According to LAK, SiGeCOS (Cc, No. 9) (remark: doubtful: it includes the strain energy of another functional's geometry) has a mixing energy relative to Ge₂COS and Si₂COS in the Cc structure of 8.971 meV/atom.
At the GGA-PBE level, Si₃GeC₂O₂S₂ (P1, No. 1) shows a mixing energy relative to Ge₂COS and Si₂COS in the Cc structure of 5.250 meV/atom.